DFT-PBE run on Sc2AlN3 in I4/mmm, tetragonal, (0 0 1)-oriented surface, 13.1 Å film finished: surface energy per unit area = 0.89 J/m2
DFT-PBEsol run on rutile-type chromium dioxide, (1 0 0)-oriented surface, 4.4 Å film finished: surface energy per unit area = 1.14 J/m2
DFT-PBEsol run on ThSiO4 in I41/amd, (110) surface, 7.6 Å film finished: surface energy per unit area = 1.16 J/m2
DFT-PBE run on ordered In0.5Al0.5N in P3m1, trigonal, (11-20)-oriented surface, 6.6 Å film (remark: doubtful: it includes the strain energy of another functional's geometry) finished: surface energy per unit area = 1.42 J/m2
vdW-DF run on ilmenite-type LiNbO3 in R-3, (0001) surface, 4.6 Å film (remark: doubtful: it includes the strain energy of another functional's geometry) finished: surface energy per unit area = 0.52 J/m2
DFT (LDA) run on galena (lead sulphide) in Fm-3m, cubic, (0 0 1)-oriented surface, 11.8 Å film finished: surface energy per unit area = 0.38 J/m2
PET-OMAD-S (machine-learned potential) run on ferroelectric LiTaO3 in R3c, (11-20) surface, 10.3 Å film finished: surface energy per unit area = 1.33 J/m2
PET-OMAD-S (machine-learned potential) run on ordered In0.2Ga0.6Al0.2P in R3m, rhombohedral, (11-20)-oriented surface, 5.9 Å film finished: surface energy per unit area = 0.87 J/m2
DFT-PBE run on PtSeTe in P3m1, trigonal, (11-20)-oriented surface, 7.8 Å film (remark: doubtful: it includes the strain energy of another functional's geometry) finished: surface energy per unit area = 0.80 J/m2
DFT (LDA) run on hexagonal sodium antimonide, (0001)-oriented surface, 19.1 Å film (remark: doubtful: it includes the strain energy of another functional's geometry) finished: surface energy per unit area = 0.32 J/m2
PET-OMat-S (machine-learned potential) run on gadolinium(III) oxide in R-3c, rhombohedral, (0001)-oriented surface, 5.0 Å film finished: surface energy per unit area = 1.07 J/m2
PET-OMat-S (machine-learned potential) run on CoNiAl2 in P2_1, monoclinic, (0 0 1)-oriented surface, 9.1 Å film finished: surface energy per unit area = 2.46 J/m2
PET-OMAD-S (machine-learned potential) run on CaPd2As2 in I4/mmm, tetragonal, (1 0 0)-oriented surface, 8.6 Å film finished: surface energy per unit area = 0.81 J/m2
DFT-PBEsol run on CoPd in P-6m2, hexagonal, (11-20)-oriented surface, 4.0 Å film finished: surface energy per unit area = 2.20 J/m2
DFT-PBE run on ZrPtSi2 in Pmc2_1, orthorhombic, (0 1 0)-oriented surface, 13.9 Å film (remark: doubtful: it includes the strain energy of another functional's geometry) finished: surface energy per unit area = 2.32 J/m2
DFT-PBEsol run on c-boron phosphide, (1 1 0)-oriented surface, 6.4 Å film (remark: doubtful: it includes the strain energy of another functional's geometry) finished: surface energy per unit area = 2.17 J/m2
PET-OMAD-S (machine-learned potential) run on Ti2AgCu in P4mm, (110) surface, 4.5 Å film finished: surface energy per unit area = 1.78 J/m2
DFT-PBE run on ordered ZnS0.5Te0.5 in R3m, rhombohedral, (11-20)-oriented surface, 4.0 Å film (remark: doubtful: it includes the strain energy of another functional's geometry) finished: surface energy per unit area = 0.13 J/m2
WC run on InBP2 in R3m, rhombohedral, (11-20)-oriented surface, 5.5 Å film finished: surface energy per unit area = 0.27 J/m2
RPBE run on lead dichloride in Fm-3m, cubic, (1 1 0)-oriented surface, 12.2 Å film (remark: doubtful: it includes the strain energy of another functional's geometry) finished: surface energy per unit area = 0.04 J/m2
PET-MAD-S 1.6 (machine-learned potential) run on CaZnF4 in Cmmm, orthorhombic, (0 1 0)-oriented surface, 10.6 Å film finished: surface energy per unit area = 0.59 J/m2
MACE-MPA-0+D3(BJ) (machine-learned potential) run on beta-lithium gallium oxide, (0 1 0)-oriented surface, 9.6 Å film finished: surface energy per unit area = 1.53 J/m2
DFT-PBEsol run on silver cobalt oxide in R-3m, rhombohedral, (11-20)-oriented surface, 5.7 Å film finished: surface energy per unit area = 1.51 J/m2
DFT-PBEsol run on Hf3Zr3SiC2N3 in Cm, monoclinic, (0 1 0)-oriented surface, 15.0 Å film finished: surface energy per unit area = 3.21 J/m2